Computed values

orthorhombic Cu$_{5}$La$_{2}$Si$_{3}$ (Ibam)
functional: DFT (r2SCAN)
states at the Fermi level: 0.51 per eV per atom

tetragonal ZnIrCaSi$_{2}$ (I$\bar{4}$m2)
functional: DFT (r2SCAN)
states at the Fermi level: 0.49 per eV per atom

tetragonal GaPd$_{9}$Hf$_{2}$ (P4/mmm)
functional: DFT (r2SCAN)
states at the Fermi level: 0.21 per eV per atom

tetragonal Al$_{2}$Zn$_{2}$Ce (I4/mmm)
functional: DFT (r2SCAN)
states at the Fermi level: 0.34 per eV per atom

YRh2Ge (I4/mmm)
functional: DFT (r2SCAN)
states at the Fermi level: 0.27 per eV per atom

tetragonal AuRhHf$_{4}$ (P4/mmm)
functional: DFT (r2SCAN)
states at the Fermi level: 0.50 per eV per atom

trigonal NbSeS (P$\bar{3}$m1)
functional: r2SCAN+rVV10
states at the Fermi level: 0.39 per eV per atom

ScNb2Rh9 (P4/mmm)
functional: DFT (r2SCAN)
states at the Fermi level: 0.62 per eV per atom

tetragonal Au$_{3}$Cu$_{4}$Pt (I4/mmm)
functional: DFT (r2SCAN)
states at the Fermi level: 0.26 per eV per atom

monoclinic MnAg$_{3}$Br$_{2}$F$_{6}$ (C2/m)
functional: r2SCAN+U
states at the Fermi level: 0.46 per eV per atom

orthorhombic ZnCo$_{3}$Mn (Cmcm)
functional: DFT (r2SCAN)
states at the Fermi level: 0.64 per eV per atom

Ca3Ce2UN6 (C2/m)
functional: DFT (r2SCAN)
states at the Fermi level: 0.58 per eV per atom

tetragonal Au$_{5}$Ag$_{4}$Mg (P4/mmm)
functional: DFT (r2SCAN)
states at the Fermi level: 0.26 per eV per atom

Ba2PdIr3O12 (R-3m)
functional: DFT (r2SCAN)
states at the Fermi level: 0.29 per eV per atom

orthorhombic Au$_{2}$Ca$_{5}$Ge$_{2}$ (Cmce)
functional: DFT (r2SCAN)
states at the Fermi level: 0.49 per eV per atom

tetragonal AgMn$_{2}$Zr$_{3}$ (P4/mmm)
functional: DFT (r2SCAN)
states at the Fermi level: 0.73 per eV per atom

orthorhombic ScCa$_{3}$Se$_{4}$ (Cmmm)
functional: DFT (r2SCAN)
states at the Fermi level: 0.31 per eV per atom

trigonal Bi$_{6}$PtPd$_{2}$ (P$\bar{3}$1m)
functional: r2SCAN+rVV10
states at the Fermi level: 0.48 per eV per atom

tetragonal SnIn$_{3}$Au$_{4}$Sr$_{2}$ (P$\bar{4}$m2)
functional: DFT (r2SCAN)
states at the Fermi level: 0.39 per eV per atom

tetragonal U$_{2}$BiN$_{2}$ (I4/mmm)
functional: DFT (r2SCAN)
states at the Fermi level: 0.58 per eV per atom

PdCuZn (I4mm)
functional: DFT (r2SCAN)
states at the Fermi level: 0.36 per eV per atom

orthorhombic BiIn$_{14}$Mg (Amm2)
functional: DFT (r2SCAN)
states at the Fermi level: 0.41 per eV per atom

tetragonal Al$_{2}$Zn$_{9}$Ba (I4$_{1}$/amd)
functional: DFT (r2SCAN)
states at the Fermi level: 0.29 per eV per atom

Nd2Co3Al9 (Cmcm)
functional: DFT (r2SCAN)
states at the Fermi level: 0.45 per eV per atom

rhombohedral ZnCo$_{3}$Zr$_{2}$ (R$\bar{3}$m)
functional: DFT (r2SCAN)
states at the Fermi level: 1.00 per eV per atom

tetragonal Au$_{2}$AgBaSi (P4/mmm)
functional: DFT (r2SCAN)
states at the Fermi level: 0.31 per eV per atom

cubic Sr$_{4}$P$_{3}$ (I$\bar{4}$3d)
functional: r2SCAN+rVV10
states at the Fermi level: 0.93 per eV per atom

orthorhombic IrMo$_{5}$Ta$_{6}$ (Immm)
functional: DFT (r2SCAN)
states at the Fermi level: 0.50 per eV per atom

orthorhombic Pt$_{3}$La$_{2}$ (Fdd2)
functional: DFT (r2SCAN)
states at the Fermi level: 0.44 per eV per atom

orthorhombic In$_{2}$ZnHf$_{4}$ (Cmmm)
functional: DFT (r2SCAN)
states at the Fermi level: 0.61 per eV per atom

tetragonal Pd$_{4}$CaSr$_{2}$Sb$_{3}$ (P$\bar{4}$m2)
functional: DFT (r2SCAN)
states at the Fermi level: 0.46 per eV per atom

tetragonal AlPd$_{5}$I$_{2}$ (I4/mmm)
functional: r2SCAN+rVV10
states at the Fermi level: 0.33 per eV per atom